Compound  Symmetry  System  Method  Remark  Isotropic hyperfine constant a(²⁹Si) [MHz]  ²⁹Si anisotropic hyperfine parameter b (with A∥ = a + 2b) [MHz]
sinoite (Si2N2O)  -  O_N defect, charge -2, spin 1/2, about C1 symmetry, nucleus: Si with 2 O at 1.71 to 1.75 Å and 2 N at 1.75 to 1.81 Å, 2.83 Å from the atom with the most spin  PBEsol on HSE06 geometries  this charge is never the stable one; the isotropic part lacks core polarization  -327  -18.0
diamond cubic Si  -  In_Si–B_Si complex, charge -1, spin 1/2, about C3v symmetry, nucleus: Si with 3 Si at 2.32 to 2.35 Å and 1 In at 2.56 Å, 4.19 Å from the atom with the most spin, mean of 3 alike  r2SCAN on HSE06 geometries  the isotropic part lacks core polarization  -4.39  -2.88
β-Si3N4  P6_3/m  Au_Si defect, charge -2, spin 1/2, about C1 symmetry, nucleus: Si with 4 N at 1.65 to 1.75 Å, 3.17 Å from the atom with the most spin  r2SCAN on HSE06 geometries  the isotropic part lacks core polarization  4.11  -0.67
alpha-quartz SiO2  P3221  Fe on Si's site, charge -1, spin 5/2, about C2 symmetry, nucleus: Si with 4 O at 1.58 to 1.63 Å, 3.15 Å from the atom with the most spin, mean of 2 alike  DD-PBE0 on HSE06 geometries  the isotropic part lacks core polarization  -4.87  -0.69
4H-SiC  -  V_Si–N_C complex, 4H polytype, charge -2, spin 1/2, on the hexagonal site of C and the quasi-cubic site of Si, about C1 symmetry, nucleus: Si with 4 C at 1.83 to 1.90 Å, 1.83 Å from the atom with the most spin, the higher in isotropic coupling's size of 2 such  DFT-HSE06  the isotropic part lacks core polarization  32.9  0.65
ZrSiO4  I41/amd  vacancy of O, charge -1, spin 1/2, about Cs symmetry, nucleus: Si with 3 O at 1.68 to 1.69 Å, 3.25 Å from the atom with the most spin  DFT-HSE06  the isotropic part lacks core polarization  50.4  -2.28
zincblende Si0.5Ge0.5  F-43m  V_Ge defect, an ordered alloy, charge -2, spin 1, about D2d symmetry, nucleus: Si with 4 Ge at 2.40 to 2.44 Å, 4.24 Å from the atom with the most spin, mean of 4 alike  DFT-HSE06  a lower, rearranged state exists; the state is in doubt; the isotropic part lacks core polarization  -16.4  -2.40